DFT results

DFT-LDA run on trigonal Ta₂ReS₂Se₄ (P3m1, trigonal) finished: average volume per atom = 20.2 Å^3/atom